Calculations on a lone Cu ad-atom on W(211) with r2SCAN+rVV10 (remark: this method missed its lab check on barriers; the program warned about an electronic state; the slab's magnetism may be an artefact) yield a lowest-barrier direction's hop activation energy of 0.368 eV and a ΔE$_{hop}$, second easiest direction of 0.936 eV.

With RPBE, we obtain for a single Ru atom adsorbed on the Co(0001) surface at 1/4 ML C coverage (remark: not checked against measurements; the adatom is metastable, as it's lower once it enters or rearranges the surface; it may sink or react before it hops; the added element's arrangement is assumed) a lowest-barrier direction's hop activation energy of 1.255 eV.

With DFT (PBEsol), we obtain for a single Mo adatom on Cu(100) with Ge in a quarter of its top layer (remark: not checked against measurements; the adatom is metastable, as it's lower once it enters or rearranges the surface; the added element's arrangement is assumed) a lowest-barrier direction's hop activation energy of 0.630 eV and an exchange-mechanism migration barrier of the adatom at the surface of 0.274 eV.

Calculations on an individual rhodium atom adsorbed on TiN(111) with a full oxygen adlayer continuing the nitrogen sublattice with RPBE (remark: the same calculation in r2SCAN+rVV10 missed its lab check on barriers; an idealized termination) yield a lowest-barrier direction's hop activation energy of 0.143 eV.

With DFT (PBEsol), we obtain for an isolated Cu adatom on Mo(110) whose top layer contains Pd at a fraction of 1/4 (remark: not checked against measurements; the added element's arrangement is assumed) a lowest-barrier direction's hop activation energy of 0.444 eV and an exchange-mechanism migration barrier of the adatom at the surface of 0.755 eV.

With RPBE, we obtain for a single Co adatom on 3% biaxially tensile-strained Ta(110) (remark: not checked against measurements; functionals disagree on its spin) a lowest-barrier direction's hop activation energy of 0.543 eV.

Calculations on an isolated W adatom on Ru(0001) whose top layer contains Co at a fraction of 1/4 with DFT (PBEsol) (remark: not checked against measurements; the added element's arrangement is assumed) yield a lowest-barrier direction's hop activation energy of 0.720 eV.

Calculations on an isolated Cl atom on pristine W$_2$N(001) (tetragonal, prototype β-Mo$_2$N) with RPBE (remark: the same calculation in r2SCAN+rVV10 missed its lab check on barriers; the surface is metastable, as it has a lower form) yield a lowest-barrier direction's hop activation energy of 0.192 eV.

With r2SCAN+rVV10, we obtain for a single Sn adatom on a MoS$_2$ monolayer (remark: this method missed its lab check on barriers; functionals disagree on its spin) a lowest-barrier direction's hop activation energy of 0.195 eV.

With DFT (PBEsol), we obtain for a lone Fe ad-atom on Ag(111) (remark: the same calculation in r2SCAN+rVV10 missed its lab check on barriers) a lowest-barrier direction's hop activation energy of 0.082 eV.

Calculations on a lone Pd ad-atom on Pt(110) with DFT (PBEsol) (remark: the same calculation in r2SCAN+rVV10 missed its lab check on barriers) yield a lowest-barrier direction's hop activation energy of 0.787 eV, a ΔE$_{hop}$, second easiest direction of 1.506 eV and an exchange-mechanism migration barrier of the adatom at the surface of 0.966 eV.

Calculations on a single Rh adatom on Rh(111) with 25% of the surface-layer atoms replaced by Ti with r2SCAN+rVV10 (remark: not checked against measurements; the program warned about an electronic state; the slab's magnetism may be an artefact; the added element's arrangement is assumed) yield a lowest-barrier direction's hop activation energy of 0.495 eV.